monoclinic strontium tellurate [P2₁/c]; r²SCAN+rVV10; bulk modulus K: 54 GPa